Simulation summary

- Dy2Te4SO14 in P-1: DFT-r2SCAN elastic constant C44 32.7 GPa, elastic constant C55 23.5 GPa, elastic constant C66 20.8 GPa, elastic constant C14 0.5 GPa, elastic constant C15 4.0 GPa, elastic constant C16 3.3 GPa
- IrRuLaGe2 in I-4m2: DFT-r2SCAN maximum ρλ over the transport axes 25.8 ×10⁻¹⁶ Ω m²
- ZrNa2Se2S in C2/m: DFT-HSE06 calculated VBM–CBM gap 2.2 eV
- C14S4F8 in P2_1/c: r²SCAN+rVV10 ΔHf -0.4 eV/atom
- Cu2NiSn in Pmmn: DFT-r2SCAN interband part of Im ε(ω) at a photon energy of 3 eV 12, interband part of Im ε(ω) at a photon energy of 5 eV 9.5
- C10H13NaO9 in P-1: r²SCAN+rVV10 shifted to the HSE06 gap direct optical absorption onset E_onset at 1 μm⁻¹ 6.85 eV, calculated absorption onset relative to the band gap 0.16 eV, direct optical absorption onset E_onset at 10 μm⁻¹ 7.46 eV, direct absorption coefficient at 589 nm 0.00 per μm, ideal PCE at 0.5 μm absorber thickness (direct transitions only) 0.0 %
- CrMo in Imma: DFT-r2SCAN C_abs/V of a small sphere in water (400–700 nm) 7.6 μm²/μm³, C_abs/V of a small sphere in water (700–1350 nm) 2.3 μm²/μm³
- PuLi2Rb2O4 in C2/m: r²SCAN+U per-atom electron population of the occupied Rb(4p) states 5.9, barycentre of the filled part of the Rb 4p band referenced to the valence band edge Ev -11.29 eV, per-atom electron population of the occupied Pu(6d) states 1.5, barycentre of the filled part of the Pu 6d band referenced to the valence band edge Ev -3.16 eV, per-atom electron population of the occupied Pu(5f) states 4.9, barycentre of the filled part of the Pu 5f band referenced to the valence band edge Ev -1.05 eV